First-principles data

ScIn₂AlO₆ (R3) / GGA-PBE / unit-cell parameter a: 5.328 angstrom / lattice parameter c: 14.17 angstrom / ρ: 5.686 g/cm3 / average distance from each atom to its closest neighbor: 2.005 angstrom
B2 ScRu / r²SCAN (remark: without LO-TO splitting) / highest phonon wavenumber at q = 0 (without LO–TO splitting): 217 cm⁻¹